Computed values

Crystal, Case, Method, Remark, Ground-state IAO charge of Zr [e]
bilayer of a-ZrO₂ on top of a-Al₂O₃, Zr atom (bonded to 5 O at 1.97 to 2.29 Å; 2.1 Å from the defect's centre; 0.4 Å into the amorphous ZrO2 from the interface) at an O vacancy (charge 0; 0.3 Å into the amorphous Al2O3 from the interface) in a stack, HSE06, one small model of the interface, 1.42